DFT results

According to r2SCAN on r2SCAN+rVV10 geometries, a C atom (bonded to 3 H and Ga; one of 3 alike) of intact adsorbed GaMe3 on bare Si(100), with buckled dimers (p(2×2)) (coverage 0.85 per nm²) (remark: at best metastable, as a reacted form is lower) has a C Bader charge (ground state) of -0.41 e, a Bader atomic charge q(C) in the core-hole final state, hole charge counted of -1.21 e, a ΔN<sub>Bader</sub> of the adsorbate (core-hole state minus ground state, overestimates charge transfer) of 0.17 and a max–min spread in initial-state C 1s chemical shifts among like atoms of 0.25 eV.
At the rev-vdW-DF2 level, *CCHCCHCHO + *O → *CCHCCHCO + *OH on Ru(0001) shows a breaking C-H bond distance at the TS of 1.50 Å, a H-O separation at the saddle point for the nascent bond of 1.28 Å, a modulus of the imaginary harmonic frequency of the transition structure on a rigid slab of 1480 cm-1, a net QTAIM charge on the adsorbate in the transition state of -1.97 e and a zero-point energy contribution to the forward activation barrier of -0.17 eV.
According to scalar-relativistic PBE0, an isolated neutral Cs–W atom pair (lowest-energy electronic solution found, head-on encounter, energy as E<sub>CM</sub>) (remark: not checked against measurements) has a r<sub>min</sub>(E = 300 eV) of 1.017 Å, a r<sub>min</sub>(E = 1000 eV) of 0.758 Å and a r<sub>min</sub>(E = 3000 eV) of 0.558 Å.
According to HSE06 on r2SCAN+rVV10 geometries, antipolar orthorhombic (Pbca) ZrO2 with Y on 6.25% of the cation sites and compensating vacancies on 1.56% of the O sites, with the dopants filling adjacent cation planes in turn, normal to the polar phase's c axis (no applied stress or strain, modeled with a Zr<sub>30</sub>Y<sub>2</sub>O<sub>63</sub> cell) (remark: not checked against measurements) has a highest occupied level relative to that of the polar Pca2_1 phase, aligned at the anions of -0.10 eV and a CBM relative to the polar Pca21 phase's CBM, anion-aligned of -0.34 eV.
At the transition-state theory on optB88-vdW//r2SCAN+rVV10 level, hexanethiol adsorbed on methylated amorphous SiO2 (a model of SiOCH), with 2.8 Si-CH3 and 1.4 OH per nm² (1.45 nm² cell, gas at 10 Pa) (remark: not checked against measurements; one patch of a glass that a learned potential made; the slab may have a lower form) shows a log10(equilibrium coverage) of the molecularly adsorbed species at 250 °C, as a fraction of sites and with reactions neglected of -3.7.
At the r2SCAN+rVV10 level, the reaction Ni* + 2 Cl* + CNCH3(g) → Ni vacancy + NiCl2(CNCH3)(g) at a top Ni atom (originally bonded to 5 Cl) on (10-14) surface of NiCl<sub>2</sub> (A = 1.44 nm² per surface cell) (remark: not checked against measurements; another spin state is close in energy) shows an overall reaction energy per removed atom of 2.02 eV.
According to HSE, a Si dangling bond (backed by three Si, a model of the Pb1 centre) near the interface of Si4O5N2 on Si(001) (1.0 Å into the Si from interface 2, total charge 0, reaction: Si-H → bare Si + H in a nearby bond) (remark: one path at one site in one model; this method missed its lab check) has a forward activation energy of 2.50 eV.
At the GGA-PBEsol level, a substrate-free layer, 0.74 nm thick, parallel to the (11-20) plane of cobalt [P6<sub>3</sub>/mmc, No. 194] (6-layer slab) shows a relaxed interlayer spacing d_1,2 (layers numbered from the top) of 1.093 Å, a relaxed interlayer spacing d_2,3 (layers numbered from the top) of 1.269 Å and a relaxed interlayer spacing d_3,4 (layers numbered from the top) of 1.219 Å.
According to r2SCAN-D4//ωB97X-D3(BJ), gaseous OsOCl⁺ (triplet, cation of: chlorooxoosmium) (remark: the singlet is spin-contaminated, so the true gap may differ much; a ground state's spin is unsure) has an E(singlet) − E(triplet) of 0.17 eV.
At the ωB97M-V//ωB97X-D3(BJ) level, the gas-phase dissociative ionization e⁻ + Hf(OEt)2 → Hf(OEt) + OEt⁺ (rearranged) + 2 e⁻ (remark: not checked against measurements) shows a thermochemical reaction threshold ΔE(0 K) of 11.38 eV.
According to B3LYP-D4/C-PCM, the second transition state in the aqueous cleavage of the Si-C bond of Si(OH)2F-CH2SiH3 (a cluster model of SiC or SiCO) by HF2⁻ (3 further explicit waters, etchant at 1 mol/L, associative path; at this point: Si-C breaks and H transfer) has a r(Si–C_leaving) of 2.057 Å and a magnitude of the imaginary wavenumber of 977 cm-1.
According to ωB97X-D3(BJ), gaseous NbO(OH)2 (name: dihydroxooxoniobium) has a shortest centre–ligand Nb–O bond distance of 1.697 Å, a longest centre–ligand distance r<sub>max</sub>(Nb–O) of 1.909 Å, a smallest ∠(O–Nb–O) of 117 deg and a maximum bond angle θ(O-Nb-O) of 122 deg.